Simulation summary

* KTlMgBr6 (space group P-31c): r²SCAN+rVV10 energy above hull 23 meV/atom, cohesive energy 2.81 eV/atom, density 4.19 g/cm³, formation energy with spin-orbit coupling -1.251 eV/atom
* TiFeRuRh (space group F-43m): DFT (r2SCAN) reflectance (450 nm) 61 %, reflectance (550 nm) 57 %, reflectance (633 nm) 59 %, reflectance (650 nm) 59 %
* Ag4AuBi (space group Pmma): hybrid DFT (HSE06) calculated band gap with spin-orbit coupling 0.00 eV
* B1 PuTe: r²SCAN+rVV10 permittivity at 633 nm (ε1) 2.0, permittivity at 633 nm (ε2) 5.3